{"compound": "epsilon-TaN (10-10) surface", "space_group": "P-62m", "system": "11.9 Å film", "method": "LDA", "density of states within about 0.2 eV of the Fermi level [states/eV per atom]": 0.333}